YScAl2O6 in R32 / SevenNet-l3i5 (machine-learned potential) (remark: doubtful: the cell and its end members may not have kept one structure) / excess enthalpy over a mechanical mixture of R-3c YAlO3 and R-3c ScAlO3: 14.96 meV atom⁻¹